Simulation summary

Compound  System  Theory  Remark  Result
uncovered, distorted (100) face of TaN in its cubic phase  surface Ta atom (bonded to 5 N, and to N of the adsorbate; 0.6 Å below the adsorbate-free surface's top heavy atom; one of 2 alike) beside intact adsorbed SiH2(NEt2)2, adsorbed at a surface density of 0.65 × 10¹⁴ per cm²  r2SCAN ΔSCF on r2SCAN+rVV10 geometries  its lab check passed, but had no case like this; the thin slab distorts; the surface is metastable, as it has a lower form; the slab is probably too thin, so it may be 0.4 eV off; its calibration, in a metal, may not carry over  Ta 4f7/2 binding energy (referenced to the Fermi level, calibrated to one measured line) 23.83 eV
bare Ta(110) surface  surface Ta atom (bonded to 10 Ta, and to Cl and Ti of the adsorbate; 0.1 Å above the adsorbate-free surface's top heavy atom; one of 2 alike) beside the adsorbed product of the step TiCl3* → TiCl2* + Cl* (earlier: TiCl4 dissociates at its bond to Cl), adsorbed at a surface density of 0.81 × 10¹⁴ per cm²  RPBE ΔSCF on r2SCAN+rVV10 geometries  its lab check passed, but had no case like this; may be in another magnetic state; the product may have lower forms  Ta 4f7/2 binding energy (referenced to the Fermi level, calibrated to one measured line) 22.06 eV; XPS chemical shift of Ta 4f7/2 from the substrate component 0.50 eV